compound & system & method & remark & result \\
\hline
the reaction Al(hfac)(CH3)* → Al(CH3)* + hfac* on Al-terminated θ-CuAl2(001) & hfac: hexafluoroacetylacetonate & harmonic transition-state theory on rev-vdW-DF2 & this method missed its lab check on barriers; the surface itself rearranges; the saddle has no imaginary mode on a rigid slab; the barrier may be too low, as DFT didn't follow the whole path & log10 of the backward rate constant in s⁻¹ (300 °C, per site at unit coverages) 3.3 \\
reaction Ti(CH3CH(CH3)O)2(NH)* + H* → Ti(CH3CH(CH3)O)(NH)* + CH3CH(CH3)OH* on N/Ti-terminated TiN(100) & - & harmonic transition-state theory on r2SCAN+rVV10//rev-vdW-DF2 & the same calculation in rev-vdW-DF2 missed its lab check on barriers; the saddle is only one stage's, and another may be higher; a lower minimum than the products' lies just after the saddle; DFT didn't follow the whole path & log10 of the backward rate constant in s⁻¹ (300 °C, per site at unit coverages) 11.2 \\
NiSi(010) surface step SiH3(ad) → SiH2(ad) + H(ad) (Ni/Si-terminated, cell edges b < a < c) & - & harmonic transition-state theory on RPBE//rev-vdW-DF2 & - & log10 of the backward rate constant in s⁻¹ (300 °C, per site at unit coverages) 3.4 \\
reaction Cu(cod)* + O* → Cu(cyclo[CH2CH2CHCHCH2CHCHCH])* + OH* on Cu(111) & cod: 1,5-cyclooctadiene & harmonic transition-state theory on optB88-vdW//rev-vdW-DF2 & the same calculation in rev-vdW-DF2 missed its lab check on barriers & log10 of the backward rate constant in s⁻¹ (300 °C, per site at unit coverages) 9.9 \\
reaction [CH3][N]1[Si]2[N]([CH3])[C]12[CH3]* → cyclo[C(CH3)N(CH3)SiN(CH3)]* on Ru(10-11) & - & harmonic transition-state theory on RPBE//rev-vdW-DF2 & the barrier may be far too high, as the path may not begin at the reactant's lowest pose; further bonds break past the saddle & log10 of the backward rate constant in s⁻¹ (300 °C) 10.1 \\
elementary step CH3Cl* + * → CH3* + Cl* on CoSi2(111) with Si termination & - & harmonic transition-state theory on RPBE//rev-vdW-DF2 & - & log10 of the backward rate constant in s⁻¹ (300 °C, per site at unit coverages) -7.2; log10 of the reaction probability per collision from the gas (300 °C) -14.4 \\
Al(CH3)3Cl* dissociation to Al(CH3)3* + Cl* at the (110) surface of tungsten & - & harmonic transition-state theory on RPBE//rev-vdW-DF2 & the barrier may be far too high, as the path may not begin at the reactant's lowest pose; further bonds break past the saddle & log10 of the backward rate constant in s⁻¹ (300 °C, per site at unit coverages) 6.3 \\
the reaction Rh(CH3C(CH2)CH3)(PF3)2* → Rh(PF3)2* + CH3C(CH2)CH3* on Al/Rh-terminated RhAl(110) & - & harmonic transition-state theory on r2SCAN+rVV10//rev-vdW-DF2 & the same calculation in rev-vdW-DF2 missed its lab check on barriers; no saddle was found on the path & log10 of the backward rate constant in s⁻¹ (300 °C, per site at unit coverages) 9.1 \\
the reaction MoCp(NH)* → Mo(NH)* + (Cp)* on Mo/N-terminated β-Mo2N(001) & - & harmonic transition-state theory on rev-vdW-DF2 & this method missed its lab check on barriers; the program warned about an electronic state; the saddle has no imaginary mode on a rigid slab; close to its periodic image, so may depend on the cell's size; a much lower path may exist; DFT didn't follow the whole path & log10 of the backward rate constant in s⁻¹ (300 °C, per site at unit coverages) 7.5 \\
splitting of CHNH2* into NH2* and CH* on the NbSi2(10-12) surface with silicon as the outermost layer & - & harmonic transition-state theory on r2SCAN+rVV10//rev-vdW-DF2 & the same calculation in rev-vdW-DF2 missed its lab check on barriers & log10 of the backward rate constant in s⁻¹ (300 °C, per site at unit coverages) -8.3 \\
splitting of Ta(CH2)(CH3)* into Ta(CH3)* and CH2* on the TaSi2(10-12) surface with silicon as the outermost layer & - & harmonic transition-state theory on optB88-vdW//rev-vdW-DF2 & the same calculation in rev-vdW-DF2 missed its lab check on barriers; the surface itself rearranges & log10 of the backward rate constant in s⁻¹ (300 °C, per site at unit coverages) 4.7 \\
MoHI3* dissociation to MoI3* + H* at the (110) surface of molybdenum & - & harmonic transition-state theory on r2SCAN+rVV10//rev-vdW-DF2 & the same calculation in rev-vdW-DF2 missed its lab check on barriers; a bond is so stretched that an adsorbate may be little more than its pieces & log10 of the backward rate constant in s⁻¹ (300 °C, per site at unit coverages) 9.4 \\
fragmentation of adsorbed W(CH3)6 into W(CH3)5 and CH3 adspecies on Si-terminated t-WSi2(112) & - & harmonic transition-state theory on RPBE//rev-vdW-DF2 & - & log10 of the backward rate constant in s⁻¹ (300 °C, per site at unit coverages) 2.8; log10 of the reaction probability per collision from the gas (300 °C) -7.7 \\
surface reaction CNH2_ads → NH2_ads + C_ads at the Al-terminated (110) surface of Al3Ti & - & harmonic transition-state theory on r2SCAN+rVV10//rev-vdW-DF2 & the same calculation in rev-vdW-DF2 missed its lab check on barriers; a lower minimum than the products' lies just after the saddle & log10 of the backward rate constant in s⁻¹ (300 °C, per site at unit coverages) -1.3 \\
CH4* dissociation to CH3* + H* on the HfN(100) surface exposing both Hf and N & - & harmonic transition-state theory on RPBE//rev-vdW-DF2 & the program warned about an electronic state & log10 of the backward rate constant in s⁻¹ (300 °C, per site at unit coverages) -3.0 \\
surface reaction H2(ad) → 2 H(ad) on Rh(111) with coadsorbed acetylacetonate (acac) at 1.3 nm⁻² & 1.57 nm² cell, acac: acetylacetonate & harmonic transition-state theory on r2SCAN+rVV10//rev-vdW-DF2 & the same calculation in rev-vdW-DF2 missed its lab check on clean surfaces' barriers; the slab's lower magnetic state isn't used & log10 of the backward rate constant in s⁻¹ (300 °C, per site at unit coverages) 8.2; log10 of the reaction probability per collision from the gas (300 °C, if the layer doesn't block it) 0.0 \\
the reaction Sc(CH3NC(CH3)NCH2)* → Sc* + CH3NC(CH3)NCH2* on Al/Sc-terminated Al3Sc(111) precovered with 12.1 N per nm² & 1.16 nm² cell & harmonic transition-state theory on optB88-vdW//rev-vdW-DF2 & the same calculation in rev-vdW-DF2 missed its lab check on clean surfaces' barriers; the surface itself rearranges; the layer rearranges into a higher form than its reference, and a lower one may exist; the layer has a lower arrangement that the search missed; counts from the reactant's rearranged layer; the top may be too high, as its layer is in a higher form than the reactant's; may include a further rebuilding of the surface; only an estimate, as no saddle converged & log10 of the backward rate constant in s⁻¹ (300 °C, per site at unit coverages) -3.9 \\
SiClF3* → SiF3* + Cl* step on the Si-terminated PtSi(011) slab (axes b < a < c) & - & harmonic transition-state theory on RPBE//rev-vdW-DF2 & - & log10 of the backward rate constant in s⁻¹ (300 °C, per site at unit coverages) -5.2; log10 of the reaction probability per collision from the gas (300 °C) -12.0 \\
SiFI2* ⟶ SiFI* + I* at the Si-terminated (011) facet of RhSi (MnP structure type, lattice constants b < a < c) & - & harmonic transition-state theory on r2SCAN+rVV10//rev-vdW-DF2 & the same calculation in rev-vdW-DF2 missed its lab check on barriers; no saddle was found on the path & log10 of the backward rate constant in s⁻¹ (300 °C, per site at unit coverages) 8.3 \\
SiHCl3* → SiCl3* + H* step on the Si-terminated IrSi(011) slab (axes b < a < c) & - & harmonic transition-state theory on RPBE//rev-vdW-DF2 & - & log10 of the backward rate constant in s⁻¹ (300 °C, per site at unit coverages) 2.4; log10 of the reaction probability per collision from the gas (300 °C) -7.6 \\
the reaction Ta(CH3CH(CH2)CH3)F4* + H* → TaF4* + CH3CH(CH3)CH3* on Al-terminated Al3Ta(110) & - & harmonic transition-state theory on r2SCAN+rVV10//rev-vdW-DF2 & the same calculation in rev-vdW-DF2 missed its lab check on barriers & log10 of the backward rate constant in s⁻¹ (300 °C, per site at unit coverages) 3.4 \\
reaction Al(dmap)Cl* → Al(dmap)* + Cl* on Al/Ni-terminated NiAl(110) & dmap: 1-dimethylamino-2-propoxide & harmonic transition-state theory on RPBE//rev-vdW-DF2 & a lower minimum than the products' lies just after the saddle & log10 of the backward rate constant in s⁻¹ (300 °C, per site at unit coverages) 12.3 \\
H loss from SiHOCH(CH3)2* to give SiOCH(CH3)2* and H* on Si-terminated C49-TiSi2(021) (a axis shortest, b axis longest) & - & harmonic transition-state theory on rev-vdW-DF2 & this method missed its lab check on barriers & log10 of the backward rate constant in s⁻¹ (300 °C, per site at unit coverages) 6.5 \\
reaction CNH2* → NH2* + C* on Si-terminated HfSi(210) (axes b < c < a) & - & harmonic transition-state theory on rev-vdW-DF2 & this method missed its lab check on barriers; the surface itself rearranges; a lower minimum than the products' lies just after the saddle & log10 of the backward rate constant in s⁻¹ (300 °C, per site at unit coverages) 3.3 \\
the reaction SiIN(C(CH3)(NCH3))(CH3)* → Me-amd* + SiI* on Co/Si-terminated CoSi(100) & Me-amd: N,N'-dimethylacetamidinate & harmonic transition-state theory on r2SCAN+rVV10//rev-vdW-DF2 & the same calculation in rev-vdW-DF2 missed its lab check on barriers; close to its periodic image, so may depend on the cell's size; the slab's lower magnetic state isn't used & log10 of the backward rate constant in s⁻¹ (300 °C, per site at unit coverages) 6.9 \\
formation of SiCl3* and Me-amd* from SiCl3N(C(CH3)(NCH3))(CH3)* on the Ni-terminated (100) facet of δ-Ni2Si (indexed with b < a < c) & Me-amd: N,N'-dimethylacetamidinate & harmonic transition-state theory on rev-vdW-DF2 & this method missed its lab check on barriers; DFT didn't follow the whole path; further bonds break past the saddle & log10 of the backward rate constant in s⁻¹ (300 °C, per site at unit coverages) -0.7; log10 of the reaction probability per collision from the gas (300 °C) 0.0 \\
MoO2Cl2(a) + Si(a) → MoO2Cl(a) + SiCl(a) on Mo5Si3(110) (Si-terminated) & - & harmonic transition-state theory on rev-vdW-DF2 & this method missed its lab check on barriers & log10 of the backward rate constant in s⁻¹ (300 °C, per site at unit coverages) 3.0 \\
cleavage of Ti(C2H5)Cl3* into TiCl3* and C2H5* on γ-TiAl(110) terminated by Al & - & harmonic transition-state theory on r2SCAN+rVV10//rev-vdW-DF2 & the same calculation in rev-vdW-DF2 missed its lab check on barriers; the energy of spin polarization is rev-vdW-DF2's; the slab's lower magnetic state isn't used & log10 of the backward rate constant in s⁻¹ (300 °C, per site at unit coverages) 10.5 \\
the reaction SiCl3I* → SiCl2I* + Cl* on Si-terminated Mo3Si(110) & - & harmonic transition-state theory on RPBE//rev-vdW-DF2 & DFT didn't follow the whole path & log10 of the backward rate constant in s⁻¹ (300 °C, per site at unit coverages) 1.2; log10 of the reaction probability per collision from the gas (300 °C) -9.4 \\
SiCl3I* → SiCl3* + I* on the Sc/Si-terminated ScSi(010) surface (lattice constants c < a < b) & - & harmonic transition-state theory on rev-vdW-DF2 & this method missed its lab check on barriers; the program warned about an electronic state; it probably has a faster way to split; no saddle, as the path falls straight to the products; a reactant or product has no intact minimum & log10 of the backward rate constant in s⁻¹ (300 °C, per site at unit coverages) 2.7 \\
*HCO → *CH + *O on t-MoSi2(112) (tetragonal phase, Si-terminated) & - & harmonic transition-state theory on RPBE//rev-vdW-DF2 & the surface itself rearranges & log10 of the backward rate constant in s⁻¹ (300 °C, per site at unit coverages) -4.4 \\
the reaction AlHI* → AlI* + H* on Al/Ir-terminated IrAl(110) & - & harmonic transition-state theory on optB88-vdW//rev-vdW-DF2 & the same calculation in rev-vdW-DF2 missed its lab check on barriers & log10 of the backward rate constant in s⁻¹ (300 °C, per site at unit coverages) 10.7 \\